Calculated properties

[r2SCAN] In3La (Pm-3m): shear modulus = 30 GPa, Young's modulus = 76 GPa
[r2SCAN] Cu2O11Ta4 (C2/c): shear modulus = 44 GPa, Young's modulus = 124 GPa